Calculated properties

According to HSE06-D3(BJ)//r²SCAN+rVV10 with a CCSD(T) cluster correction, the etch step (*NH)Si(CH3)3 + HF(g) + H2O(g) → *NH2 + H2O(g) + SiF(CH3)3(g) (HF breaking the last Si-N back bond, with H2O as the proton's relay) on hydroxylated (101) face of α-cristobalite (SiO₂) bearing 4.9 Q³ silanols per nm² (1.63 nm² slab model) (remark: not checked against measurements; a better way to the gas may need less) has an E(both gaseous products desorbed) − E(both adsorbed) of 1.18 eV.

According to r²SCAN+rVV10, an isolated slab with 5 metal-atom layers built from bulk ferroelectric Pca21 ZrO₂ in the (111) orientation (c is the polar axis, 3 O exchanged for 2 N, 1× per 46 Å² on each surface) (remark: not checked against measurements; the k-mesh can miss a band edge) has an ionisation energy of the positively polarised face of 4.96 eV, an EA (positive polar face) of 2.08 eV, an electron affinity E_vac − E_C on the side with negative bound polarization charge of 3.14 eV and a theoretical energy band gap (counting any surface states) of 2.88 eV.

At the LC-ωPBE-D3(BJ)/SMD//B3LYP-D4 level, the aqueous cleavage of the Si-H bond of SiH(SiH3)(OH)-H (a cluster model of silicon) by F⁻ (3 further explicit waters, etchant at 1 mol/L, associative path) (remark: this method missed its lab check; no saddle was found, so a constrained structure stands in for it) shows a Gibbs free energy change at 25 °C from the separated reactants to transition state 1 (Si-F bond-forming step) of 51.7 kJ/mol.

At the PBEsol on HSE06 geometries level, C on O's site next to Mg on Hf's site in HfZrO4 (Pc) (polar orthorhombic phase, Hf and Zr in alternate (001) planes, charge -1, spin 1/2, on the O site with 2 Hf and 1 Zr at a mean 2.11 Å, about C1 symmetry, nucleus: O with 2 Zr at 2.10 to 2.21 Å, 1 Mg at 2.17 Å and 1 Hf at 2.18 Å, 2.75 Å from the atom with the most spin) shows an a_iso(¹⁷O) of -17.5 MHz, an anisotropic ¹⁷O hyperfine coupling constant b (A∥ = a + 2b) of -6.11 MHz, a ¹⁷O NQCC of 1.36 MHz and a spin density integrated over the atom's Voronoi cell of 0.045 electrons.